DFT results

Compound; Case; Method; Remark; log10 of the site-normalized net reaction rate in s⁻¹ at 150 °C, with competing channels neglected; log10 of the site-normalized net reaction rate in s⁻¹ at 250 °C, with competing channels neglected; log10 of the site-normalized net reaction rate in s⁻¹ at 350 °C, with competing channels neglected
bare Mo(110); "reaction InMe3 → InMe2* + Me* (InMe3 = trimethylindium) at a full inhibitor layer of (dimethylamino)trimethylsilane (bound by SiMe3(NMe2) → SiC5H14N* + ½ H2; 2.0 per nm²), less one molecule per cell,, 1.54 nm² cell, gas at 10 Pa"; transition-state theory on r2SCAN+rVV10; "not checked against measurements; an upper limit; other bonds change too; with estimated vibrations"; 4.3; 4.3; 4.2